DFT results

Hf6ZrTiN2 [P4/mmm] (P4/mmm order with 67% unlike pairs) was studied in DFT (PBEsol), where its N(E) within ~0.4 eV of EF equals 0.849 states/eV per atom and its total energy with respect to the Fm-3m-ordered phase equals -4.948 meV per atom.
Within PBEsol+D3(BJ), trigonal InAl2NAs2 [P3m1] is found to have a N(E) within ~0.4 eV of EF of 0.137 states/eV per atom.